[r2SCAN+rVV10] unsupported (100) nanosheet comprising 6 cationic layers of antipolar Pbca-Hf0.5Zr0.5O2, indexed on a 10.0 × 5.2 × 5.1 Å cell, Hf and Zr in alternate planes, with 1 × (O replaced by NH) on each face per 27 Å² cell (remark: not checked against measurements): cation Bader charge averaged over cation layer 1 on both sides (layer 1 = outermost) = 2.56 e, cation Bader charge averaged over cation layer 2 on both sides (layer 1 = outermost) = 2.66 e, cation Bader charge averaged over cation layer 3 on both sides (layer 1 = outermost) = 2.67 e
[r2SCAN+rVV10] free-standing ZrO2 slab (parent phase: polar orthorhombic Pca21, orientation: (001), cation layers: 6), polar axis c, with 1 × (O replaced by 2 Cl) on each face per 27 Å² cell, faces named by its polarization as cut (remark: not checked against measurements; the film left that phase as it relaxed, and what it became depends on the search): ⟨q_Bader⟩ of cations in cation layer 1 (numbered from the surface that P points to) = 2.57 e, ⟨q_Bader⟩ of cations in cation layer 2 (numbered from the surface that P points to) = 2.68 e, ⟨q_Bader⟩ of cations in cation layer 3 (numbered from the surface that P points to) = 2.68 e, ⟨q_Bader⟩ of cations in cation layer 4 (numbered from the surface that P points to) = 2.68 e, ⟨q_Bader⟩ of cations in cation layer 5 (numbered from the surface that P points to) = 2.68 e, ⟨q_Bader⟩ of cations in cation layer 6 (numbered from the surface that P points to) = 2.57 e
[r2SCAN+rVV10] a free-standing (010) film of 6 cation layers cut from monoclinic (P21/c) HfO2, at +3% biaxial strain, bare (remark: not checked against measurements): cation Bader charge averaged over cation layer 1 on both sides (layer 1 = outermost) = 2.62 e, cation Bader charge averaged over cation layer 2 on both sides (layer 1 = outermost) = 2.65 e, cation Bader charge averaged over cation layer 3 on both sides (layer 1 = outermost) = 2.66 e
[r2SCAN+rVV10] unsupported (001) thin film of brookite-phase TiO2 with 3 cation layers, indexed on a 9.2 × 5.4 × 5.1 Å cell, bare (remark: not checked against measurements; it may have no barrier to the lower form; only metastable): cation Bader charge averaged over cation layer 1 on both sides (layer 1 = outermost) = 2.28 e, cation Bader charge averaged over cation layer 2 on both sides (layer 1 = outermost) = 2.34 e
[r2SCAN+rVV10] free-standing α-Ga2O3(0001) thin film (corundum, R-3c, 6 cation layers), indexed on a 5.0 × 5.0 × 13.4 Å cell, with 1 HF taken up on each face per 22 Å² cell (remark: not checked against measurements): cation Bader charge averaged over cation layer 1 on both sides (layer 1 = outermost) = 1.97 e, cation Bader charge averaged over cation layer 2 on both sides (layer 1 = outermost) = 1.98 e, cation Bader charge averaged over cation layer 3 on both sides (layer 1 = outermost) = 1.97 e
[r2SCAN+rVV10] freestanding (10-10)-oriented film of wurtzite GaN (P63mc, 5 cation layers thick), bare (remark: not checked against measurements): cation Bader charge averaged over cation layer 1 on both sides (layer 1 = outermost) = 1.57 e, cation Bader charge averaged over cation layer 2 on both sides (layer 1 = outermost) = 1.61 e, cation Bader charge averaged over cation layer 3 on both sides (layer 1 = outermost) = 1.62 e
[r2SCAN+rVV10] 13-cation-layer rutile (P42/mnm) GeO2(001) slab in vacuum, bare (remark: not checked against measurements): cation Bader charge averaged over cation layer 1 on both sides (layer 1 = outermost) = 2.38 e, cation Bader charge averaged over cation layer 2 on both sides (layer 1 = outermost) = 2.53 e, cation Bader charge averaged over cation layer 3 on both sides (layer 1 = outermost) = 2.58 e, cation Bader charge averaged over cation layer 4 on both sides (layer 1 = outermost) = 2.58 e, cation Bader charge averaged over cation layer 5 on both sides (layer 1 = outermost) = 2.59 e, cation Bader charge averaged over cation layer 6 on both sides (layer 1 = outermost) = 2.59 e